Crystal; Symmetry; Case; Theory; Remark; Result
Ag3 Hf1 Pt2 Sc2; Amm2, no. 38; -; r2SCAN-L; -; ΔE_f -0.6 eV/atom
Cu1 Eu1 Ga3; I4mm, no. 107; (100) face, 8.4 Å thin film; HISS; "not the ground state; doubtful"; "electronic density of states near the Fermi level (within about 0.2 eV) 0.421 states/eV per atom; DOS spin polarization near E_F 19.48 %"